HSE06 predicts that Mg2Ba4B3C9O15N9 [R3] has a volume of 11.6 Å3/atom.